Simulation summary

Sb4Se3Te3 (Immm), (100) surface, 8.5 Å film
functional: r2SCAN+rVV10
remark: doubtful: it includes the strain energy of another functional's geometry
surface energy: 0.36 J/m²

MoWVReTe8 (Cm)
functional: r2SCAN+rVV10
volume: 25.6 Å³ per atom

Pd-Sn-Pb compound Pd9SnPb2 (P-3m1)
functional: MACE-MPA-0 (machine-learned potential)
volume: 17.2 Å³ per atom

MgTl2SnTe4 (magnesium thallium tin telluride) (I-42m), neutral Sn self-interstitial, 32-atom cell
functional: TPSSh
calculated largest gap near EF: 0.533 eV
calculated energy gap between occupied and unoccupied states: 0.533 eV

GaAl5N3P3 (P3m1), Sn substituting for P (next to 4 Al), 1 in 12
functional: r2SCAN+D3(BJ)
remark: doubtful
total magnetization of the cell: 0.000 μ_B
maximum spin magnetic moment on a single atom: 0.000 μ_B

Mo3S5Se5Ti2 (Cm)
functional: r2SCAN+rVV10
ΔHf: -0.98 eV per atom

LuH2Br (R-3m), sheet, 1 layer
functional: r2SCAN+D4+SOC
EA: 3.01 eV

W-Pt-Cu compound WPtCu (P4/nmm)
functional: r²SCAN
calculated E_gap: 0.00 eV